PdPtFe2 (Pmmm, orthorhombic) was studied in DFT-PBEsol, where its DOS near EF (about ±0.2 eV) equals 0.647 states/eV per atom, its mean magnitude of the group velocity on the Fermi surface equals 4.430 10⁵ m/s, its degree of spin polarisation around EF equals -45.37 % and its maximum local spin moment equals 2.871 μ_B. Within DFT-PBEsol, WGeSi (Cm, monoclinic) (under uniaxial strain of +2% in the [010] direction) is found to have a DOS near EF (about ±0.2 eV) of 0.156 states/eV per atom, an energy difference ΔE with respect to the unstrained lattice of 7.116 meV per atom and a uniaxial normal stress (compression negative) of 8.027 GPa. InP3 (R-3m, rhombohedral) was studied in DFT-PBE (remark: doubtful), where its DOS near EF (about ±0.2 eV) equals 0.137 states/eV per atom. Cu2Ni (C2/m, monoclinic) was studied in DFT-PBE (remark: doubtful), where its DOS near EF (about ±0.2 eV) equals 0.693 states/eV per atom. rock-salt ZrN was studied in DFT (LDA), where its DOS near EF (about ±0.2 eV) equals 0.317 states/eV per atom. Cd2TeS (P4/mmm, tetragonal) was studied in WC, where its DOS near EF (about ±0.2 eV) equals 0.252 states/eV per atom and its mean magnitude of the group velocity on the Fermi surface equals 5.108 10⁵ m/s. Ni3CoGe2Si2 (Pm, monoclinic) (+1.5% biaxial (001) strain at constant perpendicular cell length) was studied in DFT-r2SCAN, where its DOS near EF (about ±0.2 eV) equals 0.275 states/eV per atom. Within DFT-PBEsol, Rh3W (P63/mmc, hexagonal) is found to have a DOS near EF (about ±0.2 eV) of 0.766 states/eV per atom. Within DFT (LDA), ZrHfSiGe (Pm, monoclinic) (ε_biax = +2% in the (001) plane) is found to have a DOS near EF (about ±0.2 eV) of 0.308 states/eV per atom. Within DFT-PBEsol, FePd2LiO4 (C2/m, monoclinic) is found to have a DOS near EF (about ±0.2 eV) of 0.429 states/eV per atom, a degree of spin polarisation around EF of -19.04 % and a maximum local spin moment of 1.910 μ_B. Within DFT-PBE, Ti2NbHfSi4 (Pmmm, orthorhombic) (under 6 GPa) is found to have a DOS near EF (about ±0.2 eV) of 0.546 states/eV per atom. HfTiB2 (Pmc21) (-1% uniaxial strain along [100]) was studied in rSCAN, where its DOS near EF (about ±0.2 eV) equals 0.447 states/eV per atom. TaTiC2 (R-3m, rhombohedral) (lattice fixed to that of TiVC2) was studied in DFT-PBE, where its DOS near EF (about ±0.2 eV) equals 0.264 states/eV per atom and its mean magnitude of the group velocity on the Fermi surface equals 7.428 10⁵ m/s. hexagonal close-packed Ti (-2.4% biaxial (0001) strain at constant perpendicular cell length) was studied in DFT-PBEsol, where its DOS near EF (about ±0.2 eV) equals 1.066 states/eV per atom and its mean magnitude of the group velocity on the Fermi surface equals 2.737 10⁵ m/s. FeRu (Cmmm, orthorhombic) (under 8 GPa) was studied in DFT-PBE, where its DOS near EF (about ±0.2 eV) equals 1.296 states/eV per atom, its mean magnitude of the group velocity on the Fermi surface equals 3.782 10⁵ m/s, its degree of spin polarisation around EF equals -0.75 % and its maximum local spin moment equals 2.539 μ_B. Within RPBE, V2ZrN3 (P-3m1, trigonal) is found to have a DOS near EF (about ±0.2 eV) of 0.685 states/eV per atom.